Calculated properties

B1 Be1 W1 [P-6m2] by r2SCAN => resistivity ρ at 300 K 8 micro-ohm cm
C1 I2 Zr2 [P-3m1] by PBEsol => resistivity ρ at 300 K 38 micro-ohm cm
Al1 Lu3 N1 [Pm-3m] by r2SCAN => resistivity ρ at 300 K 24 micro-ohm cm
B11 TiAg [P4/nmm] by r2SCAN => resistivity ρ at 300 K 10 micro-ohm cm
Rh1 Si3 Th2 [Imm2] by PBEsol => resistivity ρ at 300 K 41 micro-ohm cm
Cu1 Sn1 Y1 [P63mc] by r2SCAN => resistivity ρ at 300 K 25 micro-ohm cm
RbCu2Te2 [I4/mmm] by r2SCAN => resistivity ρ at 300 K 42 micro-ohm cm
Lu2 N2 Pt1 [I4/mmm] by r2SCAN => resistivity ρ at 300 K 18 micro-ohm cm
La2CdH2 [I4/mmm] by PBEsol => resistivity ρ at 300 K 48 micro-ohm cm
Lu3NiGa5 [P-62m] by PBEsol => resistivity ρ at 300 K 25 micro-ohm cm
theta-CuGa2 by PBEsol => resistivity ρ at 300 K 7 micro-ohm cm
Li2 Pt1 Sn1 [F-43m] by r2SCAN => resistivity ρ at 300 K 9 micro-ohm cm
Ag2 P1 Pd4 [P4/mmm] by PBEsol => resistivity ρ at 300 K 10 micro-ohm cm
As2 La1 Mg2 [P-3m1] by PBEsol => resistivity ρ at 300 K 42 micro-ohm cm
Al2 Mg1 Rh3 [P-3m1] by PBEsol => resistivity ρ at 300 K 3 micro-ohm cm
Ni2 Si2 Th1 [I4/mmm] by PBEsol => resistivity ρ at 300 K 17 micro-ohm cm